DFT results

Si, Pt$_{Si}$–O$_{i}$ pair, charge +1, spin 1/2, about Cs symmetry, nucleus: Si with 4 Si at 2.35 to 2.37 Å, 5.89 Å from the atom with the most spin, mean of 2 alike by DD-PBE0 on HSE06 geometries (remark: probably depends on the cell's size; the isotropic part lacks core polarization) => ²⁹Si Fermi contact term -4.23 MHz, axial spin-dipolar term b of the ²⁹Si A-tensor (A∥ = a$_{iso}$ + 2b) -1.81 MHz
β-SiC, V$_{C}$–V$_{Si}$ pair, 3C polytype, charge 0, spin 1, about C3v symmetry, nucleus: Si with 4 C at 1.83 to 1.91 Å, 1.83 Å from the atom with the most spin, mean of 3 alike by r²SCAN on HSE06 geometries (remark: the isotropic part lacks core polarization) => ²⁹Si Fermi contact term 12.1 MHz, axial spin-dipolar term b of the ²⁹Si A-tensor (A∥ = a$_{iso}$ + 2b) 0.13 MHz
β-Si$_{3}$N$_{4}$, Al$_{Si}$, charge 0, spin 1/2, about Cs symmetry, nucleus: Si with 4 N at 1.72 to 1.77 Å, 1.77 Å from the atom with the most spin, mean of 2 alike by DD-PBE0 on HSE06 geometries (remark: the isotropic part lacks core polarization) => ²⁹Si Fermi contact term 25.0 MHz, axial spin-dipolar term b of the ²⁹Si A-tensor (A∥ = a$_{iso}$ + 2b) 0.20 MHz
α-quartz SiO$_{2}$, Al$_{Si}$, charge +1, spin 1, about C2 symmetry, nucleus: Si with 4 O at 1.60 to 1.63 Å, 3.87 Å from the atom with the most spin, mean of 2 alike by r²SCAN on HSE06 geometries (remark: HSE06, which gave the structure, may spread the hole too far; the isotropic part lacks core polarization) => ²⁹Si Fermi contact term 2.78 MHz, axial spin-dipolar term b of the ²⁹Si A-tensor (A∥ = a$_{iso}$ + 2b) -0.22 MHz
Si2N2O in Cmc21, Al on Si's site next to a vacancy of N, charge +1, spin 1/2, about C1 symmetry, nucleus: Si with 1 O at 1.59 Å and 2 N at 1.69 to 1.70 Å, with the most spin by r²SCAN on HSE06 geometries (remark: this charge is never the stable one; not fully relaxed; the isotropic part lacks core polarization) => ²⁹Si Fermi contact term -264 MHz, axial spin-dipolar term b of the ²⁹Si A-tensor (A∥ = a$_{iso}$ + 2b) -28.2 MHz